At the r²SCAN + spin-orbit coupling level, electrons in stannite CuZn2InS4 in I-42m shows a Seebeck coefficient at 600 K (doping 1e+18 per cm³) of -359 μV/K, a Seebeck coefficient at 600 K (doping 1e+19 per cm³) of -176 μV/K and a Seebeck coefficient at 600 K (doping 1e+20 per cm³) of -57 μV/K.
At the r²SCAN + spin-orbit coupling level, electrons in GaSnSbO6 in P-31c shows a Seebeck coefficient at 600 K (doping 1e+18 per cm³) of -389 μV/K, a Seebeck coefficient at 600 K (doping 1e+19 per cm³) of -200 μV/K and a Seebeck coefficient at 600 K (doping 1e+20 per cm³) of -64 μV/K.
At the r²SCAN + spin-orbit coupling level, holes in IrSbP in P21/c (remark: The undoped crystal's own electrons and holes change the coefficient by 10 μV/K or more up to 10¹⁸ per cm³ at 900 K, and the second set's often at heavier doping and lower temperature too. Those values hang on the gap, and on giving electrons and holes the same relaxation time. r2SCAN usually makes a gap too narrow. HSE06 gives these bands a gap of 1.39 eV) shows a Seebeck coefficient at 600 K (doping 1e+18 per cm³) of 639 μV/K, a Seebeck coefficient at 600 K (doping 1e+19 per cm³) of 442 μV/K, a Seebeck coefficient at 600 K (doping 1e+20 per cm³) of 254 μV/K and a Seebeck coefficient at 600 K (doping 1e+21 per cm³) of 98 μV/K.
According to r²SCAN + spin-orbit coupling, valence-band holes in stillwellite-type barium borophosphate has a Seebeck coefficient at 600 K (doping 1e+18 per cm³) of 700 μV/K, a Seebeck coefficient at 600 K (doping 1e+19 per cm³) of 501 μV/K, a Seebeck coefficient at 600 K (doping 1e+20 per cm³) of 304 μV/K and a Seebeck coefficient at 600 K (doping 1e+21 per cm³) of 110 μV/K.
At the r²SCAN + spin-orbit coupling level, negative charge carriers (e⁻) in FePS in P2$_1$/c, #14 (remark: The undoped crystal's own electrons and holes change the coefficient by 10 μV/K or more up to 10¹⁸ per cm³ at 600 K and up to 10²⁰ at 900 K, and the second set's often at heavier doping and lower temperature too. Those values hang on the gap, and on giving electrons and holes the same relaxation time. r2SCAN usually makes a gap too narrow) shows a Seebeck coefficient at 600 K (doping 1e+18 per cm³) of -343 μV/K, a Seebeck coefficient at 600 K (doping 1e+19 per cm³) of -482 μV/K, a Seebeck coefficient at 600 K (doping 1e+20 per cm³) of -296 μV/K and a Seebeck coefficient at 600 K (doping 1e+21 per cm³) of -130 μV/K.
According to HSE06 + spin-orbit coupling, electrons in BaCu2SiS4 in I222 has a Seebeck coefficient at 600 K (doping 1e+18 per cm³) of -484 μV/K, a Seebeck coefficient at 600 K (doping 1e+19 per cm³) of -290 μV/K, a Seebeck coefficient at 600 K (doping 1e+20 per cm³) of -124 μV/K and a Seebeck coefficient at 600 K (doping 1e+21 per cm³) of -55 μV/K.
According to r²SCAN + spin-orbit coupling, negative charge carriers (e⁻) in BaGa$_2$O$_{14}$P$_4$ in P$\bar{1}$, #2 has a Seebeck coefficient at 600 K (doping 1e+18 per cm³) of -502 μV/K, a Seebeck coefficient at 600 K (doping 1e+19 per cm³) of -306 μV/K and a Seebeck coefficient at 600 K (doping 1e+20 per cm³) of -130 μV/K.
According to r²SCAN + spin-orbit coupling, negative charge carriers (e⁻) in wurtzite-derived β-copper(I) gallium oxide (remark: The undoped crystal's own electrons and holes change the coefficient by 10 μV/K or more up to 10¹⁹ per cm³ at 600 K and up to 10¹⁹ at 900 K, and the second set's often at heavier doping and lower temperature too. Those values hang on the gap, and on giving electrons and holes the same relaxation time. r2SCAN usually makes a gap too narrow. HSE06 gives these bands a gap of 1.53 eV) has a Seebeck coefficient at 600 K (doping 1e+18 per cm³) of -412 μV/K, a Seebeck coefficient at 600 K (doping 1e+19 per cm³) of -351 μV/K, a Seebeck coefficient at 600 K (doping 1e+20 per cm³) of -176 μV/K and a Seebeck coefficient at 600 K (doping 1e+21 per cm³) of -45 μV/K.
According to HSE06 + spin-orbit coupling, negative charge carriers (e⁻) in lanthanum dititanate in Cmc2$_1$, #36 has a Seebeck coefficient at 600 K (doping 1e+18 per cm³) of -667 μV/K, a Seebeck coefficient at 600 K (doping 1e+19 per cm³) of -469 μV/K, a Seebeck coefficient at 600 K (doping 1e+20 per cm³) of -275 μV/K and a Seebeck coefficient at 600 K (doping 1e+21 per cm³) of -118 μV/K.
According to r²SCAN + spin-orbit coupling, negative charge carriers (e⁻) in scheelite-type sodium technetate(VII) has a Seebeck coefficient at 600 K (doping 1e+18 per cm³) of -714 μV/K, a Seebeck coefficient at 600 K (doping 1e+19 per cm³) of -516 μV/K, a Seebeck coefficient at 600 K (doping 1e+20 per cm³) of -319 μV/K and a Seebeck coefficient at 600 K (doping 1e+21 per cm³) of -137 μV/K.
According to r²SCAN + spin-orbit coupling, valence-band holes in BiO$_6$VZn$_2$ in P$\bar{1}$, #2 has a Seebeck coefficient at 600 K (doping 1e+18 per cm³) of 794 μV/K, a Seebeck coefficient at 600 K (doping 1e+19 per cm³) of 596 μV/K, a Seebeck coefficient at 600 K (doping 1e+20 per cm³) of 398 μV/K and a Seebeck coefficient at 600 K (doping 1e+21 per cm³) of 204 μV/K.
According to r²SCAN + spin-orbit coupling, electrons in In3VO7 in Cmcm has a Seebeck coefficient at 600 K (doping 1e+18 per cm³) of -713 μV/K, a Seebeck coefficient at 600 K (doping 1e+19 per cm³) of -515 μV/K, a Seebeck coefficient at 600 K (doping 1e+20 per cm³) of -320 μV/K and a Seebeck coefficient at 600 K (doping 1e+21 per cm³) of -142 μV/K.
At the r²SCAN + spin-orbit coupling level, valence-band holes in PtSSn in Pca2$_1$, #29 (remark: The undoped crystal's own electrons and holes change the coefficient by 10 μV/K or more up to 10¹⁹ per cm³ at 900 K, and the second set's often at heavier doping and lower temperature too. Those values hang on the gap, and on giving electrons and holes the same relaxation time. r2SCAN usually makes a gap too narrow. HSE06 gives these bands a gap of 1.03 eV) shows a Seebeck coefficient at 600 K (doping 1e+18 per cm³) of 676 μV/K, a Seebeck coefficient at 600 K (doping 1e+19 per cm³) of 487 μV/K, a Seebeck coefficient at 600 K (doping 1e+20 per cm³) of 293 μV/K and a Seebeck coefficient at 600 K (doping 1e+21 per cm³) of 116 μV/K.
According to HSE06 + spin-orbit coupling, negative charge carriers (e⁻) in BiO$_6$ScSr$_2$ in P2$_1$/c, #14 has a Seebeck coefficient at 600 K (doping 1e+18 per cm³) of -618 μV/K, a Seebeck coefficient at 600 K (doping 1e+19 per cm³) of -421 μV/K, a Seebeck coefficient at 600 K (doping 1e+20 per cm³) of -234 μV/K and a Seebeck coefficient at 600 K (doping 1e+21 per cm³) of -90 μV/K.
According to HSE06 + spin-orbit coupling, negative charge carriers (e⁻) in AsAuSe in Pca2$_1$, #29 has a Seebeck coefficient at 600 K (doping 1e+18 per cm³) of -502 μV/K, a Seebeck coefficient at 600 K (doping 1e+19 per cm³) of -311 μV/K, a Seebeck coefficient at 600 K (doping 1e+20 per cm³) of -136 μV/K and a Seebeck coefficient at 600 K (doping 1e+21 per cm³) of -52 μV/K.
According to HSE06 + spin-orbit coupling, valence-band holes in rosenhahnite (Ca$_3$H$_2$O$_{10}$Si$_3$) (remark: The holes are so heavy that they may hop rather than move in bands, which the calculation assumes) has a Seebeck coefficient at 600 K (doping 1e+18 per cm³) of 727 μV/K, a Seebeck coefficient at 600 K (doping 1e+19 per cm³) of 528 μV/K, a Seebeck coefficient at 600 K (doping 1e+20 per cm³) of 330 μV/K and a Seebeck coefficient at 600 K (doping 1e+21 per cm³) of 129 μV/K.